DFT results

Q: What does r2SCAN meta-GGA give for YCa5S6 [C2/m]?
A: The absorption of a small sphere in water (400 to 700 nm) is 0.94 μm²/μm³ and the absorption of a small sphere in water (700 to 1350 nm) is 22 μm²/μm³.

Task: estimate the r2SCAN meta-GGA result for RhHf2Si2 [P4/mbm].
Answer: absorption of a small sphere in water (400 to 700 nm) 10 μm²/μm³ and absorption of a small sphere in water (700 to 1350 nm) 3.5 μm²/μm³

Q: What does r2SCAN meta-GGA give for InNiTh [P-62m]?
A: The absorption of a small sphere in water (400 to 700 nm) is 13 μm²/μm³ and the absorption of a small sphere in water (700 to 1350 nm) is 4.0 μm²/μm³.

Q: What does r2SCAN meta-GGA give for RuPaP [P-6m2]?
A: The absorption of a small sphere in water (400 to 700 nm) is 12 μm²/μm³ and the absorption of a small sphere in water (700 to 1350 nm) is 4.6 μm²/μm³.

Q: What does r2SCAN meta-GGA give for AgY2 [Pnma]?
A: The absorption of a small sphere in water (400 to 700 nm) is 22 μm²/μm³ and the absorption of a small sphere in water (700 to 1350 nm) is 5.9 μm²/μm³.

Q: What does r2SCAN meta-GGA give for Pt4CaSr2Sb3 [P-4m2]?
A: The absorption of a small sphere in water (400 to 700 nm) is 20 μm²/μm³ and the absorption of a small sphere in water (700 to 1350 nm) is 8.1 μm²/μm³.

Q: What does r2SCAN meta-GGA give for RhInSn [I4/mmm]?
A: The absorption of a small sphere in water (400 to 700 nm) is 18 μm²/μm³ and the absorption of a small sphere in water (700 to 1350 nm) is 7.3 μm²/μm³.

Task: estimate the r2SCAN meta-GGA result for Al2Ru2LaB [P4/mmm].
Answer: absorption of a small sphere in water (400 to 700 nm) 15 μm²/μm³ and absorption of a small sphere in water (700 to 1350 nm) 8.1 μm²/μm³